Computed values

| compound | symmetry | system | functional | remark | extrinsic diffusion activation energy (fixed vacancy concentration) [eV] |
|---|---|---|---|---|---|
| cubic Al2Au | Fm-3m | vacancy-mediated Y diffusion, occupying the Al lattice site, associated with a missing Al atom | optB86b-vdW on r2SCAN geometries | the same calculation in r2SCAN missed its lab check; may not be converged with the cell's size | 0.40 |
| IrO2 | P42/mnm | Zr migration by the vacancy mechanism, on Ir's site, paired with a vacancy of Ir | optB86b-vdW on r2SCAN geometries | the same calculation in r2SCAN missed its lab check; a structure wasn't relaxed in its final electronic state | 4.49 |
| trigonal NTa2 | P-31m | vacancy-mediated Fe diffusion, occupying the Ta lattice site, associated with a missing Ta atom | PBEsol on r2SCAN geometries | the same calculation in r2SCAN missed its lab check | 2.76 |
| cubic CHf | Fm-3m | vacancy-mediated Ag diffusion, occupying the Hf lattice site, associated with a missing Hf atom | RPBE on r2SCAN geometries | the same calculation in r2SCAN missed its lab check; an upper bound; a lower path may be missing | 3.16 |
| tetragonal Al3Ru2 | I4/mmm | vacancy-mediated Na diffusion, occupying the Ru lattice site, associated with a missing Ru atom | r²SCAN | this method missed its lab check; an upper bound | 2.66 |
| cubic CTi | Fm-3m | vacancy-mediated La diffusion, occupying the Ti lattice site, associated with a missing Ti atom | r²SCAN | this method missed its lab check; a lower path may be missing | 1.59 |
| hexagonal NNb | P-6m2 | vacancy-mediated Be diffusion, occupying the Nb lattice site, associated with a missing Nb atom | PBEsol on r2SCAN geometries | the same calculation in r2SCAN missed its lab check | 1.56 |
| trigonal CW2 | P-31m | vacancy-mediated Sn diffusion, occupying the W lattice site, associated with a missing W atom | r²SCAN | this method missed its lab check | 2.29 |